Simulation summary

Q: What does HSE06 give for LiSc(CO3)2 [R-3]?
A: The calculated band gap Eg is 6.01 eV.

Task: estimate the HSE06 result for LaHfSbO6 [P-6c2].
Answer: calculated band gap Eg 5.07 eV

Task: estimate the DD-r2SCANH with spin-orbit coupling result for LaCuMgS3 [Cmcm].
Answer: calculated band gap Eg 2.27 eV

Task: estimate the HSEsol result for Cs2CdI2Cl2 [I4/mmm].
Answer: calculated band gap Eg 3.40 eV